First-principles data

compound  space group  theory  remark  result
rhombohedral Li<sub>2</sub>NbO<sub>6</sub>Sb  No. 146  PET-OMAD-S (machine-learned potential)  -  volume per atom 10.5 Å³ per atom
CaMg4Nd  F-43m  MACE-MPA-0 (machine-learned potential)  not the ground state  lowest optical-branch frequency at the BZ center (negative for an imaginary mode) 91.41 1/cm